| formula | space group | theory | result |
|---|---|---|---|
| hexagonal intermetallic Nb2Ni | P6_3/mmc | HSE06 | density of states within about 0.2 eV of the Fermi level 0.938 states/eV per atom |
| tetragonal intermetallic ScZr3Al2 | P-4m2 | r²SCAN | density of states within about 0.2 eV of the Fermi level 0.713 states/eV per atom; Drude plasma energy (mean over directions) 2.976 eV; Drude plasma energy (in the basal plane) 3.174 eV; Drude plasma energy (along c) 2.533 eV; resistivity times mean free path, ρλ (mean over directions) 19.67 10⁻¹⁶ Ω m²; resistivity times mean free path, ρλ (in the basal plane) 17.19 10⁻¹⁶ Ω m² |
| orthorhombic intermetallic Mg2Cu2Al | Immm | PBEsol | density of states within about 0.2 eV of the Fermi level 0.314 states/eV per atom; shear modulus (Hill average) 42.29 GPa; Young's modulus (Hill average) 107.5 GPa; Drude plasma energy (mean over directions) 6.861 eV; resistivity times mean free path, ρλ (mean over directions) 10.40 10⁻¹⁶ Ω m²; Poisson's ratio (Hill average) 0.271 |
| D022 Pd3In | - | r2SCAN+SOC | density of states within about 0.2 eV of the Fermi level 0.377 states/eV per atom; mean Fermi velocity 6.975 10⁵ m/s |
| hexagonal SrAuSb (strontium gold antimonide) | P-6m2 | r²SCAN | density of states within about 0.2 eV of the Fermi level 0.223 states/eV per atom; mean Fermi velocity 4.312 10⁵ m/s |
| MgTiAuPd | F-43m | LDA | density of states within about 0.2 eV of the Fermi level 0.852 states/eV per atom; mean Fermi velocity 3.668 10⁵ m/s |
| monoclinic Cd2Pb2AsP2Sb | C2 | LDA | density of states within about 0.2 eV of the Fermi level 0.074 states/eV per atom |
| trigonal intermetallic Ni2In3 | P-3m1 | r²SCAN | density of states within about 0.2 eV of the Fermi level 0.306 states/eV per atom |